Calculated properties

According to HSE06 hybrid DFT, Ni4V2Ge5 [Ibam] (-1% uniaxial strain along [100]) has an electronic density of states near the Fermi level (within about 0.4 eV) of 0.417 states/eV per atom.